crystal, space group, case, theory, remark, result
amorphous oxide with a metal composition of In:Ga:Zn = 4:2:3, -, "Ga atom (bonded to 5 O; 2.90 Å from the defect) at interstitial H (charge +1; as a hydroxyl; nearest metals Zn at 2.3 Å, Zn at 2.4 Å, In at 2.7 Å, In at 2.8 Å and Ga at 2.9 Å)", DFT (r2SCAN), such values missed their lab check; a learned potential made the glass; the structure isn't a minimum in HSE06; includes a lasting rearrangement of the glass, quadrupole coupling C_Q of ⁷¹Ga 8.7 MHz; field-gradient asymmetry η 0.25
InGaZnO4 (amorphous), -, "In atom (bonded to 4 O; 3.09 Å from the defect) at interstitial H (charge +1; as a hydroxyl; nearest metals Ga at 2.5 Å, In at 2.7 Å, In at 2.8 Å, Ga at 3.1 Å and In at 3.1 Å)", DFT (r2SCAN), "not checked against measurements; a learned potential made the glass; without the cell's charged background, about 0.2 eV higher per unit of positive charge; with the core hole its sign may differ", initial-state In 1s binding-energy shift (relative to its element's mean in the defect-free film) 0.73 eV; initial-state In 1s binding-energy shift (relative to the same atom without the defect) 0.13 eV
first transition state in the aqueous cleavage of the Ge-H bond of GeH(GeH3)(OH)-H (a cluster model of germanium) by F⁻, -, "3 further explicit waters, etchant at 1 mol/L, associative path; at this point: Ge-F forms", B3LYP-D4/C-PCM, -, Ge-H distance (bond to the leaving group) 1.577 Å; magnitude of the imaginary frequency 37 cm-1; Ge-F distance (forming bond) 2.508 Å; angle between the forming bond and the bond to the leaving group 178 degrees
monoclinic hafnium dioxide, -, "copper atom occupying a hafnium lattice site (Cu_Hf), spin-1 center in the -1 charge state, symmetry close to C1", r2SCAN on HSE06 geometries, the ground state is unsure, net spin on all the Cu atoms 0.98 electrons; net spin on all the Hf atoms 0.01 electrons; net spin on all the O atoms 1.02 electrons
amorphous Al2O3 with 7.2 OH per nm², -, "trimethylaluminium adsorbed on a full inhibitor layer of bis(dimethylamino)dimethylsilane (bound by SiMe2(NMe2)2 + H* → SiC4H12N* + C2H7N; 1.8 per nm²), less one molecule per cell,, 1.11 nm² cell", ωB97M-V//r2SCAN+rVV10, not checked against measurements; includes a rearrangement of the surface; one patch of a glass that a learned potential made; the slab has a lower form, molecular adsorption energy (negative if bound) -1.78 eV
ZnO (P63mc) at a doping level of 1.2×10²¹ cm⁻³ (2.78% substitution of O by F), -, "periodic charge-neutral doping, pristine r2SCAN lattice constants, SOC not included", LAK on r2SCAN geometries, not checked against measurements, "dopant scattering potential for electrons (rms matrix element times cell volume, between states 0.60 Å⁻¹ apart and 1.05 eV from the band edge) 37 eV Å³"
Ag replacing Ni at a (110) twin boundary in NiSi (MnP-type), -, solute coverage 1.47 atoms/nm², DFT (r2SCAN), -, "shortest Ag-Si distance 2.44 Å; shortest Ag-Ni distance 2.66 Å; Bader charge of the Ag solute -0.34 e; expansion normal to the boundary, relative to the clean one 0.10 Å"
amorphous indium gallium oxide with an atomic In:Ga ratio of 1:1, -, "O atom (bonded to 2 In and 1 Ga at 1.83 to 2.14 Å), defect-free, melt-quenched sample 1", LAK on r2SCAN geometries, such values missed their lab check; a learned potential made the glass, quadrupole coupling C_Q of ¹⁷O 4.61 MHz
polar orthorhombic (Pca21) Hf0.5Zr0.5O2 with Ga on 6.25% of the cation sites and compensating vacancies on 1.56% of the O sites, -, "(111) film at +1% biaxial strain, one quasi-random Hf15Zr15Ga2O63 cell, uniform polarization reversal with the polar and spacer layers swapping roles", DFT (LDA), the same calculation in r2SCAN+rVV10 missed its lab check; real films switch at far lower fields, intrinsic coercive field from the path's steepest slope (forward) 8.1 MV/cm; intrinsic coercive field from the path's steepest slope (backward) 6.2 MV/cm
perovskite-type SrTiO3 in which lanthanum replaces 1 of the strontium atoms and aluminum replaces 1 of the titanium atoms in 4 formula units, -, "most stable of the configurations considered, (001) layer under 0% equibiaxial strain, sp. gr. P1, a ≤ b (pseudocubic)", DFT (LDA), not checked against measurements; for one orientation of the dopants, lattice constant a 3.825 Å; lattice constant b 3.825 Å; lattice constant c 3.844 Å; volume per formula unit 56.25 Å³; mean bond angle at the anions that join octahedra 169.9 degrees; largest deviation of a cell angle from 90° 0.1 degrees
cubic indium sesquioxide, -, "fluorine interstitial (F_i), charge -1, atom: O with 4 In at 2.09 to 2.32 Å and 1 F at 2.45 Å, 2.4 Å from the defect", DFT (r2SCAN), -, Bader charge of O (ground state) -1.27 e; change in the Bader charge of O (from the perfect crystal) 0.02 e
the reaction SiHCl* → SiCl* + H* on Mo/Si-terminated tetragonal MoSi2(110), -, -, harmonic transition-state theory on optB88-vdW//rev-vdW-DF2, "the same calculation in rev-vdW-DF2 missed its lab check on barriers; the path may rise further; the barrier may be far too high, as the path may not begin at the reactant's lowest pose; only an estimate, as no saddle converged", "log10 of the forward rate constant in s⁻¹ (200 °C) 8.3; log10 of the forward rate constant in s⁻¹ (300 °C) 9.2; log10 of the forward rate constant in s⁻¹ (400 °C) 9.8; log10 of the backward rate constant in s⁻¹ (300 °C, per site at unit coverages) 8.6"
IrF2⁺ + O + 2e⁻ channel in electron ionization of gaseous IrOF2, -, -, B2GP-PLYP-D3(BJ)//ωB97X-D3(BJ), not checked against measurements, thermochemical threshold energy at 0 K 14.98 eV
clean (110)-oriented NiAl surface, -, "reaction aniline → C6H6N* + H* (by C-H scission), 0.92 nm² periodic slab, gas held at 10 Pa", transition-state theory on rev-vdW-DF2//r2SCAN+rVV10, this method missed its lab check on sticking probabilities; with estimated vibrations, log10 of the rate constant of the reaction from the adsorbed state in s⁻¹ (250 °C) 2.2
"pseudomorphic Ta film on TiN(111), with the next N layer fully replaced by O", -, -, RPBE, the same calculation in r2SCAN+rVV10 missed its lab check on wetting; includes a change of the substrate itself; an idealized termination, energy per atom to add monolayer 2 from the unstrained bulk metal 0.05 eV; energy per atom to add monolayer 3 from the unstrained bulk metal 0.06 eV
La-for-Hf substitution in a monoclinic HfO2(010) stack with TiN(001) electrodes on both sides and 3.7 extra O per nm², -, "2.8 Å from the outermost electrode plane at interface 1, site bonded to 6 O, 9.4×10¹³ cm⁻²", LAK, one site in one model; only its sign was checked against measurements, shift of the electron barrier (positive if the effective work function rises) 0.27 eV
180° polarization domain wall with (100) as its wall plane in ferroelectric tetragonal BaTiO3, -, biaxially strained by -0.5% in the plane perpendicular to the polarization, LDA on r2SCAN+rVV10 geometries, not checked against measurements, wall energy 13.7 mJ/m²
wurtzite BeO, P63mc, "H migration by the interstitial mechanism, path: the lowest for long-range travel within one plane, charge -1", DFT (r2SCAN), not checked against measurements, migration barrier 1.38 eV; migration volume (positive if pressure raises the barrier) 3.7 Å³; slope of the migration barrier with tensile biaxial strain in the (001) plane -2 meV/%; slope of the migration barrier with tensile strain under uniaxial stress along [100] (minimum over orientations) -1 meV/%; slope of the migration barrier with tensile strain under uniaxial stress along [100] (maximum over orientations) 0 meV/%
amorphous indium zinc oxide (In:Zn = 1:5 in atomic ratio) with interstitial hydrogen, -, "total charge 0, r(H–Zn)₁ = 1.69 Å, r(H–Zn)₂ = 1.73 Å, r(H···O) = 2.31 Å to the nearest O", DFT (r2SCAN), a learned potential made the glass, Bader charge of H -0.27 e
gaseous P(vinyl), -, name: vinylphosphorus, ωB97M-V//ωB97X-D3(BJ), -, change in the cation's energy on relaxing from the neutral's geometry (the cation is rearranged) -0.65 eV
Dy-doped monoclinic Hf0.5Zr0.5O2 (P21/c) with Dy on 6.25% of cation sites and charge-compensating vacancies on 1.56% of O sites, -, "fully relaxed, single Hf15Zr15Dy2O63 SQS", DFT (r2SCAN), not checked against measurements, shortest edge of the pseudocubic cell 5.169 Å; middle edge of the pseudocubic cell 5.211 Å; longest edge of the pseudocubic cell 5.338 Å
SiCl4 on Ge(100)-(2×1) with each dimer atom capped by a single H, -, "non-dissociative adsorption, θ = 0.78 nm⁻²", HSE06-D3//r2SCAN+rVV10, not checked against measurements, adsorption energy (negative if bound) -0.50 eV
single Ir adatom on the bare W termination of WC(0001), -, not reacted with the substrate, RPBE, the same calculation in r2SCAN+rVV10 missed its lab check, binding energy against the free atom (positive if bound) 6.60 eV
aqueous-phase reaction between HF2⁻ and SiH2(OH)–OSiH3 (hydrogen silsesquioxane cluster model) that breaks the Si–O bond, -, "associative attack at 1 molar etchant, with 3 more water molecules included explicitly", LC-ωPBE-D3(BJ)/SMD//B3LYP-D4, this method missed its lab check, "Gibbs energy of the reactant complex relative to the separated reactants (25 °C) 23.9 kJ/mol; Gibbs energy of the first transition state relative to the separated reactants (Si-F forms, 25 °C) 47.0 kJ/mol; Gibbs energy of the intermediate relative to the separated reactants (adduct, 25 °C) 31.2 kJ/mol; Gibbs energy of the product complex relative to the separated reactants (25 °C) 13.1 kJ/mol"